Computed values

## initially bare (100) surface of MgO after replacing 0.7 O per nm² with 2 F each, lateral cell area of 1.41 nm²
r²SCAN+rVV10 results
remark: from a provisional projection
mean F-Mg ICOHP (added F bonded to 2 Mg): -1.28 eV
mean F-Mg bond order ICOBI (added F bonded to 2 Mg): 0.13